r²SCAN+D3(BJ) predicts that Hf2NbSe6 (space group R-3) has a V/N of 23.9 Å³/atom.
PBEsol+SOC predicts that cubic OsPdAs (space group F-43m, No. 216) has a DOS near E$_{F}$ (about ±0.2 eV) of 0.455 states/eV per atom.
TPSS predicts that tetragonal ordered Hf$_{0.5}$Zr$_{0.5}$TiAs (space group I4mm, No. 107) (remark: doubtful: it includes the strain energy of another functional's geometry) has a heat of formation of -1.01 eV/atom.
HISS+SOC predicts that trigonal ordered TiSSe$_{0.5}$Te$_{0.5}$ (space group P3m1, No. 156) has a calculated bandgap of 0.00 eV.
r²SCAN gives hexagonal titanium diboride (remark: doubtful) a ħω_p,c of 3.516 eV.
r²SCAN+rVV10 predicts that rhombohedral SrAgZnGa (space group R3m, No. 160) has a DOS near E$_{F}$ (about ±0.2 eV) of 0.451 states/eV per atom and a mean magnitude of the group velocity on the Fermi surface of 6.107 10⁵ m/s.
r²SCAN+D3(BJ) predicts that tetragonal CaTaIr$_{2}$Al (space group I-4m2, No. 119) has a calculated bandgap of 0.00 eV.
GGA-PBEsol gives Ti3C2P (space group P63/mmc) an electrical resistivity at 300 K of 30.6 uOhm cm.